DFT results

* MgLaPd2Ge2 [P-3m1]: SevenNet-l3i5 (machine-learned potential) (remark: without LO-TO splitting) top zone-centre optical mode 223 cm⁻¹
* chalcopyrite cadmium silicon arsenide [#122]: GGA-PBEsol modulus of rigidity (Hill average) 32.27 GPa, Young's modulus (Voigt–Reuss–Hill average) 83.49 GPa, elastic tensor component C11 100.7 GPa, elastic tensor component C12 50.96 GPa, elastic tensor component C13 54.45 GPa, elastic tensor component C33 87.06 GPa
* Pt2CuAl [I4/mmm]: HISS V/N 13.7 Å^3/atom
* CoPtSi [#216]: r²SCAN V/N 13.6 Å^3/atom